Crystal, System, Functional, Remark, "Average adatom–adatom binding energy per atom of the cluster, isolated-adatom reference (positive = attractive) [eV]"
"3-atom Ta cluster on H-covered Si(100)-(2×1), each dimer atom bearing one H", "minimum-energy geometry found, adsorbate–surface reaction allowed", DFT (PBEsol), "the same calculation in r2SCAN+rVV10 missed its lab check; an atom lies within the surface; includes the cost of raising sunken adatoms to the surface; it reacts with the surface, and a lower structure may well be missing", 1.08
"cluster of 3 zinc atoms on a silanized, (101)-oriented α-cristobalite SiO2 substrate with 2.4 trimethylsilyloxy and 2.4 OH groups per square nanometre", "minimum-energy configuration found, non-reacted with the surface", DFT (PBEsol), the same calculation in r2SCAN+rVV10 missed its lab check; an atom lies within the surface; includes the cost of raising sunken adatoms to the surface, 0.19